Relaxed structures from a DFT study of these cases:
- C on O's site with added H near the interface of amorphous HfO2 on amorphous InGaZnO4
- C on O's site near the interface of amorphous HfO2 on amorphous InGaZnO4

They can include metastable forms and reference structures, such as a clean host or a free molecule. Learned potentials proposed many of the starting structures, and made any amorphous part.

A periodic cell (CGa20HHf40In20O159Zn20, charge +2, net moment 1 μB), relaxed in r2SCAN:
261
Lattice="11 0 0 0 11 0 0 0 26.3517" pbc="T T T"
O 7.878 1.077 0.072
O 6.062 8.377 0.111
O 4.435 5.64 0.419
O 5.223 0.05 0.471
H 9.55 5.58 0.553
O 3.456 8.143 0.728
Ga 0.968 4.279 0.811
In 9.534 2.201 0.885
C 10.576 5.672 0.944
Zn 5.177 2.003 1.006
O 0.012 6.995 1.106
Zn 7.021 7.518 1.61
O 7.596 9.755 1.557
O 0.752 9.975 1.649
In 1.8 0.94 1.849
O 7.104 5.41 1.784
In 4.845 9.513 1.818
In 9.652 9.693 1.89
Zn 7.228 0.587 2.047
O 0.668 2.747 1.977
O 3.599 2.083 2.194
O 1.963 5.238 2.2
In 3.717 6.497 2.196
O 6.59 2.379 2.367
O 8.777 7.436 2.469
O 9.282 0.824 2.613
O 3.153 10.396 2.745
O 9.169 3.679 2.762
Ga 8.693 5.521 2.817
O 5.377 7.709 2.812
Zn 6.102 4.116 2.948
Ga 0.819 6.57 2.882
Zn 2.982 3.633 3.064
O 2.005 7.835 3.094
O 5.805 10.808 3.398
O 4.483 4.845 3.55
Ga 1.581 9.589 3.554
Zn 4.168 0.852 3.692
In 0.095 3.727 3.819
Zn 8.078 2.398 3.885
O 10.478 5.852 3.859
O 10.368 9.326 3.91
O 1.183 0.548 3.99
O 7.788 5.931 4.523
In 10.177 0.393 4.637
In 9.134 7.731 4.626
O 1.956 3.915 4.694
In 5.723 7.239 4.804
Ga 6.793 10.386 4.858
O 6.705 3.286 5.017
O 3.603 6.819 4.969
O 7.267 8.656 5.036
O 8.133 0.692 5.203
O 10.205 2.563 5.247
O 3.704 1.666 5.364
O 2.076 9.441 5.407
In 3.61 4.832 5.612
Ga 7.26 4.79 5.904
In 2.005 0.592 6.087
Zn 5.368 2.142 6.087
Ga 2.981 8.031 6.162
O 5.949 0.099 6.336
O 5.677 5.675 6.281
O 9.91 7.558 6.54
O 10.974 10.739 6.498
O 4.765 8.463 6.696
Zn 0.398 8.81 6.866
Ga 10.645 3.058 6.983
Ga 7.719 0.99 7.099
O 0.072 4.779 7.444
O 8.335 4.892 7.389
O 1.816 7.444 7.433
Ga 4.867 10.133 7.489
O 1.001 1.911 7.62
O 3.289 4.51 7.612
Ga 9.752 6.103 7.619
O 6.455 2.276 7.68
O 3.121 10.681 7.704
O 9.182 2.171 7.774
Zn 5.568 6.971 7.763
O 8.463 10.582 8.026
Zn 1.732 5.617 8.153
In 10.388 0.403 8.46
O 7.219 7.265 8.694
In 7.793 3.472 8.939
O 0.582 9.552 8.852
O 5.762 10.42 9.036
Zn 2.026 2.262 9.181
Ga 4.202 4.528 9.309
O 4.518 6.437 9.272
O 10.268 6.686 9.345
In 7.567 9.196 9.261
Ga 2.373 9.989 9.283
Zn 5.494 1.388 9.452
O 3.937 2.664 9.55
O 6.099 4.472 10.028
O 3.66 8.9 9.992
O 2.401 5.399 10.122
Ga 10.891 8.35 10.102
O 2.154 0.464 10.298
O 7.173 1.952 10.268
O 10.084 0.943 10.421
O 9.032 3.976 10.574
In 6.339 6.596 10.573
Ga 3.16 7.146 10.558
O 9.265 9.053 10.61
Ga 9.636 5.698 10.792
O 1.347 2.75 10.957
O 1.405 7.924 11.072
O 6.489 8.774 11.088
Ga 4.92 9.835 11.118
O 5.067 0.661 11.315
In 8.298 0.642 11.366
Zn 0.645 0.619 11.571
In 3.396 1.829 11.587
O 8.188 6.438 11.629
Zn 6.742 3.328 11.71
Ga 1.709 4.402 11.653
O 0.004 5.209 11.911
O 4.55 6.747 11.886
O 3.516 3.917 12.116
In 9.851 3.223 12.436
In 8.58 8.449 12.564
O 0.272 9.95 12.558
O 4.216 9.399 12.784
O 7.918 2.166 12.88
Ga 4.464 5.226 12.89
Ga 1.06 8.333 12.966
O 8.064 10.501 13.034
O 10.772 1.56 13.203
O 6.191 4.531 13.15
O 2.645 1.005 13.332
O 10.393 7.482 13.348
O 2.017 6.696 13.437
Zn 5.514 8.242 13.484
O 1.2 3.919 13.587
Zn 7.767 5.791 13.711
O 7.214 7.62 13.849
O 9.389 4.594 13.981
Zn 10.269 10.716 13.954
Hf 0.225 5.722 14.113
Zn 3.281 10.315 14.156
Hf 1.43 2.121 14.458
Hf 7.422 0.97 14.62
O 4.254 5.511 14.716
O 1.846 8.857 14.739
O 5.654 2.257 15.057
Hf 2.989 7.133 15.259
O 4.71 8.213 15.32
Hf 5.677 4.236 15.382
O 8.968 10.88 15.393
O 0.669 0.315 15.517
O 8.434 2.361 15.711
O 7.345 5.215 15.685
O 6.091 10.836 15.723
O 2.88 2.612 15.842
O 1.643 5.657 15.815
O 0.1 2.796 15.931
O 10.191 6.021 15.896
O 3.356 10.726 16.061
Hf 9.187 4.268 16.184
Hf 4.523 1.264 16.509
Hf 10.004 1.158 16.566
Hf 1.312 9.739 16.704
Hf 5.839 9.048 16.759
O 7.516 8.051 16.925
O 2.399 7.854 17.133
O 10.8 8.271 17.121
O 5.383 4.285 17.319
Hf 0.586 6.417 17.411
Hf 1.76 3.352 17.464
O 10.88 4.345 17.645
O 10.48 10.611 17.833
O 5.084 7.415 17.905
O 5.859 1.478 18.03
O 8.306 4.623 17.963
Hf 6.753 6.121 18.108
Hf 9.042 8.765 18.13
O 9.33 1.997 18.293
O 3.472 2.277 18.256
O 2.258 10.262 18.35
O 2.112 5.15 18.531
O 5.104 9.929 18.52
O 7.963 10.412 18.562
O 1.029 1.983 18.663
Hf 3.55 8.504 18.983
Hf 5.226 3.222 19.113
O 8.113 7.193 19.187
Hf 9.81 3.802 19.289
O 10.588 6.146 19.303
Hf 9.67 0.447 19.631
Hf 6.314 0.258 19.726
Hf 2.556 0.85 19.658
O 5.837 5.301 19.673
O 1.682 7.786 19.694
O 9.979 8.907 19.994
O 6.842 2.53 20.163
Hf 1.377 5.772 20.326
O 4.561 1.275 20.373
O 0.502 0.174 20.621
O 8.649 4.813 20.556
O 2.987 9.927 20.616
O 4.154 3.838 20.747
O 0.43 4.043 20.708
O 4.286 7.617 20.661
O 9.686 2.227 20.757
O 8.112 0.188 20.918
Hf 9.256 6.743 20.89
Hf 0.805 9.123 21.03
O 2.275 1.995 21.377
O 5.98 9.944 21.443
Hf 4.682 5.705 21.512
Hf 7.528 3.575 21.719
O 0.169 7.031 21.739
Hf 0.385 2.273 21.839
O 2.564 5.911 21.941
O 7.887 7.867 21.855
Hf 4.18 9.233 22.205
Hf 4.13 2.349 22.271
O 6.5 5.252 22.256
Hf 7.9 9.815 22.387
O 2.093 8.672 22.618
O 10.061 9.56 22.625
O 4.023 0.207 22.858
O 6.163 2.445 22.884
O 8.925 5.689 22.881
O 8.714 2.932 23.248
O 4.166 4.298 23.162
O 5.062 7.485 23.161
Hf 1.575 6.915 23.381
O 0.609 0.874 23.456
O 0.415 3.453 23.501
Hf 7.22 6.767 23.543
O 8.513 0.202 24.006
O 7.287 8.818 24.135
O 3.267 2.179 24.268
Hf 9.701 4.444 24.297
Hf 10.384 10.539 24.363
O 0.056 6.117 24.53
O 6.122 0.328 24.559
Hf 7.314 2.036 24.572
O 2.951 6.297 24.708
O 3.788 9.315 24.732
Hf 4.14 0.315 24.852
O 5.906 5.82 24.868
O 0.611 8.74 24.914
Hf 1.193 2.141 24.995
Hf 4.011 4.311 25.125
O 8.468 6.509 25.25
Hf 4.575 7.381 25.33
O 8.22 3.689 25.601
O 5.56 3.026 25.737
Hf 10.107 7.479 25.666
Hf 7.219 10.055 25.796
O 10.821 0.881 25.949
O 10.727 3.41 25.916
O 9.312 9.364 25.965
O 2.402 0.493 26.119
O 2.295 3.668 26.053
Zn 6.777 4.824 26.315
In 2.001 9.382 26.339

A periodic cell (CGa20HHf40In20O159Zn20, charge +2, net moment 1 μB), relaxed in r2SCAN:
261
Lattice="11 0 0 0 11 0 0 0 26.3517" pbc="T T T"
O 7.888 0.924 0.056
O 6.101 8.271 0.107
O 4.536 5.503 0.399
O 5.215 10.983 0.454
H 7.295 3.104 0.632
O 3.488 8.104 0.71
Ga 0.941 4.313 0.772
In 9.564 2.127 0.91
C 10.615 5.75 0.944
Zn 5.094 1.934 1.04
O 0.268 7.032 1.059
O 7.545 9.748 1.624
O 0.776 9.97 1.65
In 1.785 0.919 1.843
O 7.216 5.548 1.836
Zn 7.062 7.651 1.78
In 4.822 9.514 1.846
O 0.669 2.738 1.895
In 9.658 9.647 1.914
Zn 7.232 0.633 2.07
O 6.644 2.506 2.094
O 3.565 2.062 2.217
O 2.05 5.209 2.167
Ga 9.049 5.551 2.229
In 3.817 6.447 2.159
O 8.919 7.55 2.373
O 9.279 0.789 2.637
O 9.227 3.655 2.662
O 5.372 7.739 2.847
O 3.152 10.398 2.77
Ga 0.933 6.561 2.861
Zn 6.292 4.181 2.993
Zn 3.056 3.66 3.058
O 2.099 7.828 3.137
O 5.811 10.919 3.392
O 4.58 4.825 3.541
Ga 1.577 9.565 3.564
Zn 4.121 0.85 3.734
O 10.511 5.843 3.744
In 0.139 3.722 3.77
O 10.439 9.288 3.936
O 1.188 0.569 4.005
Zn 8.29 2.464 3.985
O 7.686 6.031 4.6
In 9.149 7.625 4.566
In 10.195 0.33 4.654
O 1.981 3.927 4.669
In 5.792 7.197 4.835
Ga 6.815 10.408 4.823
O 7.309 8.691 4.936
O 6.789 3.283 4.958
O 3.668 6.786 4.995
O 8.168 0.692 5.215
O 10.175 2.592 5.198
O 3.719 1.706 5.392
O 2.112 9.447 5.413
In 3.642 4.8 5.628
Ga 7.269 4.803 5.907
In 2.023 0.593 6.096
Zn 5.421 2.14 6.054
Ga 3.014 8.019 6.144
O 5.969 0.095 6.32
O 5.644 5.569 6.36
O 9.934 7.531 6.5
O 10.998 10.729 6.513
O 4.798 8.452 6.701
Zn 0.41 8.79 6.844
Ga 10.639 3.061 6.956
Ga 7.736 0.97 7.102
O 0.081 4.775 7.42
O 8.355 4.874 7.393
O 1.838 7.443 7.416
Ga 4.89 10.128 7.478
O 1.005 1.921 7.597
O 3.257 4.479 7.629
Ga 9.762 6.098 7.601
O 6.479 2.274 7.661
O 3.148 10.688 7.705
O 9.2 2.159 7.762
Zn 5.566 6.942 7.765
O 8.482 10.572 8.035
Zn 1.733 5.622 8.141
In 10.405 0.399 8.466
O 7.218 7.259 8.695
O 0.595 9.541 8.848
In 7.801 3.465 8.932
O 5.778 10.421 9.028
Zn 2.032 2.278 9.16
Ga 4.201 4.521 9.302
O 4.515 6.428 9.28
O 10.274 6.68 9.333
In 7.574 9.188 9.262
Ga 2.384 9.988 9.273
Zn 5.498 1.382 9.446
O 3.945 2.656 9.552
O 6.103 4.466 10.028
O 3.665 8.898 9.992
O 2.393 5.405 10.126
Ga 10.899 8.341 10.093
O 2.149 0.466 10.284
O 7.178 1.947 10.264
O 10.084 0.94 10.424
O 9.03 3.971 10.576
In 6.339 6.591 10.572
Ga 3.159 7.145 10.558
O 9.276 9.044 10.61
Ga 9.636 5.696 10.781
O 1.35 2.752 10.943
O 1.406 7.925 11.079
O 6.496 8.778 11.092
Ga 4.922 9.832 11.119
O 5.068 0.657 11.311
In 8.299 0.642 11.372
Zn 0.647 0.614 11.567
In 3.393 1.824 11.576
Ga 1.707 4.402 11.645
O 8.19 6.436 11.625
Zn 6.747 3.33 11.703
O 10.998 5.211 11.91
O 4.551 6.75 11.89
O 3.515 3.913 12.112
In 9.854 3.228 12.436
In 8.583 8.448 12.56
O 0.281 9.961 12.577
O 4.213 9.399 12.783
O 7.921 2.171 12.887
Ga 4.463 5.222 12.883
Ga 1.058 8.339 12.969
O 6.194 4.535 13.147
O 8.105 10.508 13.054
O 10.775 1.565 13.202
O 2.651 1.006 13.332
O 2.011 6.701 13.448
O 10.393 7.485 13.351
Zn 5.507 8.231 13.475
O 1.2 3.923 13.578
Zn 7.771 5.797 13.7
O 7.212 7.623 13.841
O 9.386 4.598 13.986
Zn 10.258 10.728 13.959
Hf 0.223 5.724 14.112
Zn 3.286 10.316 14.159
Hf 1.431 2.125 14.449
Hf 7.443 0.987 14.639
O 4.25 5.513 14.71
O 1.846 8.862 14.749
O 5.673 2.272 15.053
Hf 2.983 7.126 15.264
O 4.699 8.214 15.31
Hf 5.683 4.251 15.37
O 8.989 10.91 15.426
O 0.676 0.33 15.543
O 8.447 2.377 15.746
O 7.342 5.242 15.688
O 6.101 10.852 15.718
O 2.885 2.626 15.826
O 1.639 5.643 15.827
O 0.11 2.82 15.922
O 10.193 6.039 15.896
O 3.382 10.726 16.068
Hf 9.184 4.293 16.187
Hf 4.524 1.288 16.494
Hf 10.028 1.187 16.605
Hf 1.3 9.729 16.697
Hf 5.802 9.075 16.751
O 7.491 8.103 16.912
O 2.385 7.846 17.134
O 10.79 8.282 17.126
O 5.379 4.296 17.307
Hf 1.752 3.372 17.44
Hf 0.583 6.423 17.421
O 10.859 4.352 17.651
O 5.065 7.428 17.899
O 10.439 10.618 17.867
O 5.848 1.486 18.024
O 8.29 4.645 17.965
Hf 6.736 6.142 18.091
Hf 9.025 8.794 18.114
O 3.47 2.303 18.239
O 9.334 2.023 18.349
O 2.238 10.241 18.346
O 2.099 5.163 18.532
O 5.085 9.937 18.535
O 1.031 1.945 18.579
O 7.945 10.436 18.592
Hf 3.536 8.498 18.995
Hf 5.219 3.238 19.099
O 8.108 7.205 19.151
Hf 9.772 3.855 19.31
O 10.577 6.128 19.317
Hf 2.55 0.855 19.607
Hf 6.281 0.262 19.735
Hf 9.606 0.47 19.654
O 5.811 5.326 19.653
O 1.666 7.782 19.695
O 9.966 8.875 19.991
O 6.822 2.533 20.16
Hf 1.377 5.768 20.341
O 4.537 1.279 20.351
O 0.438 0.209 20.623
O 8.605 4.836 20.58
O 2.955 9.943 20.621
O 4.124 3.856 20.721
O 0.436 4.013 20.666
O 4.272 7.62 20.67
O 9.572 2.29 20.873
Hf 9.253 6.793 20.869
O 8.077 0.186 20.951
Hf 0.782 9.135 21.027
O 2.258 1.985 21.311
Hf 4.694 5.702 21.488
O 5.948 9.959 21.459
Hf 7.548 3.505 21.745
O 0.191 7.044 21.739
Hf 0.377 2.242 21.803
O 7.822 7.879 21.809
O 2.573 5.925 21.952
Hf 4.096 2.346 22.235
O 6.521 5.21 22.228
Hf 4.151 9.275 22.23
Hf 7.843 9.816 22.419
O 2.07 8.717 22.633
O 10.051 9.545 22.607
O 6.14 2.343 22.833
O 9.011 5.79 22.821
O 4.009 0.239 22.87
O 4.192 4.285 23.148
O 5.087 7.546 23.16
O 0.522 0.881 23.441
O 0.37 3.479 23.434
Hf 1.586 6.957 23.387
Hf 7.263 6.726 23.492
O 8.507 3.117 23.559
O 8.522 0.199 23.979
O 3.074 2.183 24.13
Hf 9.806 4.553 24.246
O 7.463 8.692 24.188
Hf 10.356 10.487 24.363
O 6.138 0.111 24.481
O 0.093 6.153 24.543
Hf 7.166 1.913 24.632
O 2.972 6.291 24.709
O 3.787 9.35 24.736
O 5.89 5.809 24.778
Hf 4.15 0.433 24.863
Hf 1.126 2.132 24.971
O 0.573 8.696 24.956
Hf 3.983 4.269 25.096
O 8.508 6.188 25.253
Hf 4.585 7.414 25.275
O 5.228 2.537 25.523
Hf 10.064 7.392 25.773
Hf 7.211 9.957 25.843
O 10.558 3.428 25.86
O 10.807 0.852 25.953
O 2.211 3.696 25.964
O 9.298 9.293 26.037
O 2.397 0.513 26.099
O 7.718 3.446 26.143
Zn 6.832 5.251 26.336
In 2.018 9.36 26.318

A periodic cell (CGa20HHf40In20O159Zn20, charge +2, net moment 1 μB), relaxed in r2SCAN:
261
Lattice="11 0 0 0 11 0 0 0 26.3517" pbc="T T T"
In 1.964 9.342 0.033
O 7.923 1.153 0.071
Zn 6.418 4.95 0.066
O 6.069 8.361 0.104
H 8.365 3.818 0.178
O 4.467 5.574 0.418
O 5.235 0.056 0.458
O 3.478 8.132 0.696
Ga 0.915 4.288 0.784
C 10.568 5.707 0.947
Zn 5.221 2.017 1.039
In 9.728 1.956 1.005
O 0.199 6.998 1.104
O 7.585 9.796 1.532
Zn 7.022 7.535 1.637
O 0.757 9.953 1.688
O 7.188 5.42 1.763
In 4.87 9.515 1.812
In 1.874 0.9 1.876
O 0.711 2.691 1.937
In 9.645 9.562 1.938
Zn 7.251 0.614 2.081
O 3.636 2.068 2.205
O 2.018 5.192 2.181
Ga 9.009 5.511 2.226
In 3.757 6.483 2.198
O 6.623 2.407 2.392
O 8.82 7.503 2.372
O 9.233 3.601 2.643
O 9.313 0.689 2.668
O 5.393 7.707 2.807
O 3.179 10.373 2.767
Ga 0.897 6.535 2.881
Zn 3.05 3.641 3.056
Zn 6.281 4.183 3.075
O 2.077 7.806 3.112
O 5.828 10.808 3.398
O 4.557 4.833 3.548
Ga 1.588 9.551 3.572
Zn 4.205 0.845 3.714
In 0.12 3.699 3.793
O 10.473 5.818 3.755
Zn 8.171 2.431 3.934
O 1.193 0.527 4.008
O 10.415 9.228 3.951
O 7.666 5.971 4.557
In 9.123 7.579 4.574
In 10.189 0.304 4.662
O 1.976 3.916 4.669
In 5.782 7.182 4.805
Ga 6.818 10.367 4.856
O 6.767 3.281 5.043
O 3.654 6.795 4.975
O 7.305 8.648 4.988
O 8.155 0.676 5.213
O 10.182 2.554 5.211
O 3.725 1.674 5.371
O 2.103 9.421 5.415
In 3.634 4.807 5.623
Ga 7.261 4.811 5.938
In 2.026 0.576 6.087
Zn 5.399 2.136 6.083
Ga 3.013 8.009 6.156
O 5.964 0.083 6.332
O 5.638 5.602 6.354
O 9.928 7.501 6.502
O 10.995 10.706 6.513
O 4.786 8.452 6.706
Zn 0.401 8.767 6.838
Ga 10.64 3.037 6.959
Ga 7.729 0.968 7.101
O 0.08 4.752 7.43
O 8.347 4.877 7.416
O 1.83 7.419 7.414
Ga 4.882 10.122 7.489
O 1.004 1.897 7.599
O 3.265 4.47 7.621
Ga 9.769 6.08 7.616
O 6.463 2.252 7.69
O 3.139 10.68 7.707
O 9.192 2.149 7.766
Zn 5.562 6.957 7.769
O 8.473 10.564 8.032
Zn 1.732 5.601 8.146
In 10.4 0.381 8.462
O 7.214 7.254 8.701
O 0.591 9.526 8.845
In 7.8 3.453 8.942
O 5.769 10.408 9.042
Zn 2.028 2.259 9.163
Ga 4.201 4.513 9.302
O 4.512 6.419 9.28
O 10.277 6.669 9.342
In 7.572 9.182 9.265
Ga 2.377 9.978 9.275
Zn 5.497 1.377 9.451
O 3.938 2.651 9.554
O 6.099 4.457 10.032
O 3.662 8.888 9.987
O 2.392 5.394 10.125
Ga 10.898 8.333 10.097
O 2.149 0.455 10.287
O 7.175 1.94 10.275
O 10.085 0.929 10.419
O 9.034 3.963 10.579
In 6.336 6.582 10.573
Ga 3.158 7.136 10.558
O 9.273 9.036 10.61
Ga 9.634 5.688 10.788
O 1.346 2.741 10.945
O 1.407 7.918 11.078
O 6.493 8.767 11.097
Ga 4.921 9.828 11.11
O 5.066 0.653 11.316
In 8.303 0.634 11.37
Zn 0.646 0.613 11.568
In 3.391 1.819 11.578
Ga 1.704 4.392 11.645
O 8.186 6.425 11.628
Zn 6.736 3.319 11.709
O 0.001 5.205 11.912
O 4.549 6.741 11.891
O 3.509 3.907 12.118
In 9.848 3.221 12.44
In 8.577 8.439 12.559
O 0.275 9.955 12.569
O 4.208 9.393 12.775
O 7.914 2.162 12.887
Ga 4.457 5.215 12.888
Ga 1.058 8.335 12.966
O 8.092 10.498 13.046
O 10.767 1.558 13.204
O 6.187 4.524 13.151
O 2.642 1.002 13.33
O 10.392 7.48 13.345
O 2.013 6.697 13.443
Zn 5.505 8.227 13.465
O 1.194 3.915 13.585
Zn 7.762 5.789 13.701
O 7.207 7.617 13.844
Zn 10.246 10.717 13.949
O 9.384 4.595 13.981
Hf 0.225 5.722 14.109
Zn 3.283 10.312 14.15
Hf 1.426 2.118 14.454
Hf 7.424 0.979 14.629
O 4.249 5.509 14.714
O 1.843 8.858 14.742
O 5.655 2.263 15.062
Hf 2.985 7.13 15.258
O 4.703 8.214 15.306
Hf 5.676 4.242 15.379
O 8.966 10.892 15.411
O 0.662 0.321 15.526
O 8.434 2.371 15.723
O 7.339 5.228 15.681
O 6.087 10.846 15.722
O 2.877 2.614 15.837
O 1.642 5.651 15.822
O 0.102 2.803 15.931
O 10.191 6.033 15.89
O 3.359 10.725 16.058
Hf 9.184 4.283 16.178
Hf 4.516 1.271 16.508
Hf 10.004 1.171 16.579
Hf 5.82 9.059 16.746
Hf 1.304 9.74 16.694
O 7.504 8.081 16.916
O 2.39 7.857 17.132
O 10.791 8.283 17.12
O 5.38 4.297 17.317
Hf 0.581 6.426 17.409
Hf 1.754 3.367 17.453
O 10.871 4.356 17.639
O 5.072 7.425 17.892
O 10.457 10.623 17.852
O 5.852 1.489 18.033
O 8.299 4.638 17.953
Hf 6.741 6.133 18.096
Hf 9.032 8.788 18.12
O 9.324 2.015 18.311
O 3.464 2.288 18.251
O 2.241 10.273 18.343
O 2.104 5.158 18.531
O 5.092 9.941 18.517
O 7.952 10.432 18.582
O 1.019 1.997 18.655
Hf 3.536 8.513 18.973
Hf 5.22 3.238 19.112
O 8.105 7.206 19.169
Hf 9.797 3.827 19.287
O 10.583 6.14 19.302
Hf 9.636 0.471 19.642
Hf 2.539 0.864 19.644
Hf 6.295 0.267 19.727
O 5.818 5.326 19.662
O 1.665 7.79 19.687
O 9.967 8.89 19.989
O 6.825 2.543 20.176
Hf 1.378 5.778 20.33
O 4.543 1.281 20.369
O 8.611 4.828 20.527
O 0.466 0.195 20.621
O 4.268 7.628 20.64
O 2.962 9.941 20.611
O 4.133 3.85 20.733
O 0.42 4.049 20.709
O 9.631 2.267 20.802
O 8.092 0.199 20.94
Hf 9.253 6.753 20.863
Hf 0.787 9.133 21.018
O 2.256 1.996 21.372
O 5.965 9.946 21.444
Hf 4.682 5.723 21.496
Hf 7.556 3.562 21.735
O 0.167 7.034 21.742
Hf 0.369 2.28 21.836
O 7.884 7.864 21.849
O 2.563 5.934 21.945
O 6.498 5.234 22.245
Hf 4.159 9.249 22.199
Hf 4.117 2.346 22.252
Hf 7.874 9.81 22.394
O 2.068 8.7 22.616
O 10.054 9.546 22.605
O 8.941 5.651 22.83
O 4.014 0.23 22.856
O 6.146 2.435 22.875
O 4.144 4.292 23.14
O 5.033 7.481 23.107
O 0.561 0.87 23.45
O 8.65 2.963 23.371
Hf 1.565 6.941 23.381
O 0.387 3.457 23.505
Hf 7.235 6.752 23.517
O 8.502 0.147 24.038
O 7.241 8.799 24.132
O 3.226 2.182 24.265
Hf 9.723 4.511 24.304
Hf 10.379 10.472 24.356
O 0.075 6.103 24.532
O 6.12 0.326 24.553
Hf 7.242 2.023 24.599
O 2.95 6.293 24.716
O 3.821 9.318 24.668
O 5.878 5.864 24.81
Hf 4.127 0.316 24.856
O 0.61 8.69 24.932
Hf 1.149 2.111 24.988
Hf 3.922 4.295 25.078
O 8.503 6.478 25.176
Hf 4.578 7.42 25.268
O 8.047 3.874 25.622
O 5.507 3.015 25.717
Hf 10.105 7.412 25.744
Hf 7.235 10.045 25.797
O 10.587 3.325 25.918
O 10.875 0.774 25.955
O 2.2 3.681 25.992
O 9.306 9.312 25.973
O 2.42 0.45 26.126
